First-principles data

| Compound | Symmetry | System | Method | Remark | Volume per atom [A^3/atom] |
|---|---|---|---|---|---|
| Cd2PbS2Se | P3m1 | - | DFT (LDA) | - | 27.8 |
| In4CuAg3 | Pmm2 | (001) biaxial strain, ε = +1.5% | DFT (r2SCAN) | - | 20.4 |
| AlInS3 | R32 | - | MACE-MPA-0+D3(BJ) (machine-learned potential) | - | 19.4 |
| MoSeTe | P-3m1 | (0001) biaxial strain, ε = -2.4% | PBE+D3(BJ) | - | 21.1 |
| CsKH6HfO6 | R3 | - | DFT-PBE | doubtful: it relaxed to a cell whose proportions differ from the given one's by over 8% | 12.3 |
| TiCoIrSi6 | P3m1 | under 4.5 GPa pressure | DFT-PBEsol | - | 14.2 |
| RuNi | R-3m | - | PET-OMat-S (machine-learned potential) | - | 12.5 |
| Co2Hf3Si3 | Cmcm | (001) biaxial strain, ε = +1% | DFT-PBE | - | 15.5 |